First-principles data

At the DFT (PBE) level, ZnNiMg4Ge2 [P-3m1] shows an enthalpy of formation of -0.07 eV atom⁻¹. At the DFT (PBE) level, BiAlO2Te [I4mm] shows an enthalpy of formation of -1.25 eV atom⁻¹. According to DFT (LDA), SnSi2O6 [C222] has an enthalpy of formation of -2.45 eV atom⁻¹. At the DFT (PBE) level, Al3ScZn2O8 [Cm] shows an enthalpy of formation of -2.58 eV atom⁻¹. At the WC level, cubic perovskite barium titanate shows an enthalpy of formation of -3.21 eV atom⁻¹. When BaTiO3 (P4mm) is measured, the formation enthalpy is -1653 kJ/mol (298 K). At the LAK level, GaInYP3 [C2/m] (remark: doubtful: it includes the strain energy of another functional's geometry) shows an enthalpy of formation of -0.44 eV atom⁻¹. According to r2SCAN+rVV10, ZrBa2GeO6 [Amm2] has an enthalpy of formation of -3.06 eV atom⁻¹. According to DFT (PBEsol), MgLa3 [Pm-3m] has an enthalpy of formation of -0.02 eV atom⁻¹. According to DFT (PBEsol), Al2In4B2Sb3As5 [Amm2] (remark: doubtful: it includes the strain energy of another functional's geometry) has an enthalpy of formation of 0.04 eV atom⁻¹. At the DFT (r2SCAN) level, HfSi2N4 [Cc] (remark: doubtful: it includes the strain energy of another functional's geometry) shows an enthalpy of formation of -1.35 eV atom⁻¹. At the revPBE level, Fe2LaSi2 [I4/mmm] (remark: doubtful: it includes the strain energy of another functional's geometry) shows an enthalpy of formation of -0.56 eV atom⁻¹. At the DFT (PBEsol) level, NaTaS3 [Amm2] shows an enthalpy of formation of -0.90 eV atom⁻¹. According to DFT (PBEsol), HgMg2SeTe2 [P3m1] has an enthalpy of formation of -0.67 eV atom⁻¹. According to DFT (PBEsol), SnGe2SiO8 [Imm2] has an enthalpy of formation of -1.94 eV atom⁻¹. According to DFT (PBEsol), SnZrBa2O6 [P4/mmm] has an enthalpy of formation of -2.90 eV atom⁻¹. According to DFT (PBEsol), SnNiAu2 [F-43m] has an enthalpy of formation of 0.00 eV atom⁻¹. At the DFT (r2SCAN) level, NbZrHf2O8 [P-4m2] (remark: doubtful: it includes the strain energy of another functional's geometry) shows an enthalpy of formation of -3.49 eV atom⁻¹. At the DFT (PBEsol) level, SnSc2SiO7 [Cm] shows an enthalpy of formation of -2.86 eV atom⁻¹. According to DFT (LDA), ZnHgCd3Se5 [Cm] (Cm site ordering, fraction of unlike pairs = 67%) (remark: doubtful: it includes the strain energy of another functional's geometry) has an enthalpy of formation of -0.45 eV atom⁻¹. At the MACE-MPA-0+D3(BJ) (machine-learned potential) level, AlGaO3 [R3] shows an enthalpy of formation of -2.66 eV atom⁻¹. According to r2SCAN+rVV10, HfMoS4 [Cm] (remark: doubtful: it includes the strain energy of another functional's geometry) has an enthalpy of formation of -1.22 eV atom⁻¹. According to DFT (PBEsol), Al5NiCo4 [P4/m] (remark: doubtful) has an enthalpy of formation of -0.63 eV atom⁻¹. According to DFT (r2SCAN), yttrium scandate [Pm-3m] has an enthalpy of formation of -3.40 eV atom⁻¹. At the PET-MAD-S 1.6 (machine-learned potential) level, Nb2VCN2 [P3m1] shows an enthalpy of formation of -1.03 eV atom⁻¹. At the SevenNet-0 (machine-learned potential) level, InGaB2N4 [Cm] shows an enthalpy of formation of -0.21 eV atom⁻¹. At the PET-OMat-S (machine-learned potential) level, NiPt2Co [Cm] shows an enthalpy of formation of -0.08 eV atom⁻¹. According to DFT (PBE), Sn3Ni2Co4Fe3 [P-3m1] has an enthalpy of formation of -0.01 eV atom⁻¹. According to DFT (PBEsol), ZnGa2Se4 [Aem2] has an enthalpy of formation of -0.61 eV atom⁻¹. According to PET-OMat-S (machine-learned potential), a free-standing 2D crystal of SnTaSe2S2 has an enthalpy of formation of -0.63 eV atom⁻¹. According to DFT (PBEsol), CoAgCu2 [R-3m] has an enthalpy of formation of 0.21 eV atom⁻¹. According to DFT (PBE), ErTb2FeP2 [Pnma] has an enthalpy of formation of -1.03 eV atom⁻¹. At the DFT (LDA) level, MoTi3N2 [Imm2] shows an enthalpy of formation of -1.38 eV atom⁻¹.